Crystal, Space group, System, Functional, Result
Ti2LaKO6, #25, +5.4% [001]/[010] shear strain, GGA-PBEsol, mean distance to the nearest neighbour 2.078 Å; shortest distance from O to its first shell of neighbours 1.903 Å; longest distance from O to its first shell of neighbours 2.010 Å
Al2BiLuO6, #123, constrained to the LaBiAl2O6 lattice, r²SCAN, mean distance to the nearest neighbour 2.038 Å; mean distance from the Lu site to its 12 nearest neighbours 2.646 Å
ordered Si0.5Ge0.5, #51, "uniaxially strained by -2.4% along [001], zero transverse strain", GGA-PBEsol, mean distance to the nearest neighbour 2.369 Å; shortest distance from Ge to its first shell of neighbours 2.388 Å; longest distance from Ge to its first shell of neighbours 2.423 Å
PtSnSe4, #164, constrained to the SnPtS4 lattice, PBE+D3(BJ), mean distance to the nearest neighbour 2.575 Å; mean distance from the Se site to its 3 nearest neighbours 2.575 Å
TiMoS3Te, P3m1, on the lattice of ZrMoS3Te, PBE+D3(BJ), mean distance to the nearest neighbour 2.479 Å; mean distance from the Ti site to its 3 nearest neighbours 2.373 Å
Li4Tl2CTe, R-3m, on the lattice of Li4Tl2CSe, GGA-PBE, mean distance to the nearest neighbour 2.633 Å; mean distance from the Te site to its 8 nearest neighbours 2.647 Å
Ir3PtGeSi3, #6, "uniaxially strained by +2.4% along [010], zero transverse strain", GGA-PBEsol, mean distance to the nearest neighbour 2.427 Å; shortest distance from Si to its first shell of neighbours 2.398 Å; longest distance from Si to its first shell of neighbours 2.888 Å
B20 manganese silicide, #198, "uniaxially strained by +2.4% along [110], zero transverse strain", GGA-PBEsol, mean distance to the nearest neighbour 2.275 Å; shortest distance from Si to its first shell of neighbours 2.262 Å; longest distance from Si to its first shell of neighbours 2.828 Å
Fe2CuSr3O6, #123, "uniaxially strained by +2.25% along [100], zero transverse strain", GGA-PBE, mean distance to the nearest neighbour 2.142 Å; shortest distance from Cu to its first shell of neighbours 1.972 Å; longest distance from Cu to its first shell of neighbours 2.016 Å
ordered TiSi0.5Ge1.5, #8, constrained to the Sn2SiGe3 lattice, r²SCAN, mean distance to the nearest neighbour 2.574 Å; mean distance from the Ti site to its 4 nearest neighbours 2.670 Å
Hf2CSi, #166, constrained to the Nb2CSi lattice, GGA-PBE, mean distance to the nearest neighbour 2.349 Å; mean distance from the Hf site to its 3 nearest neighbours 2.229 Å
CrSbI, P-6m2, on the lattice of WSbI, rev-vdW-DF2, mean distance to the nearest neighbour 2.724 Å; mean distance from the Cr site to its 6 nearest neighbours 2.724 Å
Al2NAs, #156, constrained to the Al2NP lattice, PBE+D3(BJ), mean distance to the nearest neighbour 2.119 Å; mean distance from the As site to its first shell of neighbours 2.357 Å
indium(II) telluride (InTe), #187, constrained to the InSe lattice, PBE+D3(BJ), mean distance to the nearest neighbour 2.724 Å; mean distance from the Te site to its 3 nearest neighbours 2.770 Å
NiO, R-3m, "+2.4% uniaxial strain along [0001], other dimensions held", GGA-PBEsol, mean distance to the nearest neighbour 2.076 Å; shortest distance from Ni to its first shell of neighbours 2.076 Å; longest distance from Ni to its first shell of neighbours 2.076 Å
PbMnCa, #129, constrained to the CaMnSn lattice, GGA-PBEsol, mean distance to the nearest neighbour 2.918 Å; mean distance from the Pb site to its 4 nearest neighbours 2.766 Å
SnO2, -, sheet, GGA-PBE, mean distance to the nearest neighbour 2.115 Å; height between the outermost atoms 2.017 Å; lattice constant a 3.219 Å; mean distance from the O site to its 3 nearest neighbours 2.115 Å
ordered Ge0.125Si0.875, #146, +3.38% [1-100]/[0001] shear strain, GGA-PBEsol, mean distance to the nearest neighbour 2.354 Å; shortest distance from Ge to its first shell of neighbours 2.406 Å; longest distance from Ge to its first shell of neighbours 2.430 Å
Al2SrGe2, #164, constrained to the CaAl2Ge2 lattice, GGA-PBEsol, mean distance to the nearest neighbour 2.631 Å; mean distance from the Sr site to its 6 nearest neighbours 3.045 Å
ordered KCl0.5Br0.5, #166, "biaxially strained by +1.6% in the (0001) plane, cell otherwise fixed", GGA-PBE, mean distance to the nearest neighbour 3.280 Å; shortest distance from Br to its first shell of neighbours 3.354 Å; longest distance from Br to its first shell of neighbours 3.354 Å
manganese monotelluride (MnTe), -, isolated sheet, GGA-PBEsol, mean distance to the nearest neighbour 2.532 Å; height between the outermost atoms 3.509 Å; lattice constant a 3.651 Å; mean distance from the Mn site to its 8 nearest neighbours 2.557 Å
MgSnO3, R3c, "-3% uniaxial strain along [0001], other dimensions held", GGA-PBEsol, mean distance to the nearest neighbour 2.020 Å; shortest distance from O to its first shell of neighbours 2.018 Å; longest distance from O to its first shell of neighbours 2.151 Å
T′-phase lanthanum copper oxide, -, "uniaxially strained by +3.6% along [110], zero transverse strain", GGA-PBEsol, mean distance to the nearest neighbour 2.224 Å; shortest distance from La to its first shell of neighbours 2.379 Å; longest distance from La to its first shell of neighbours 2.379 Å
Rh6CoMn, #123, constrained to the MnCoPt6 lattice, r²SCAN, mean distance to the nearest neighbour 2.717 Å; mean distance from the Rh site to its 12 nearest neighbours 2.755 Å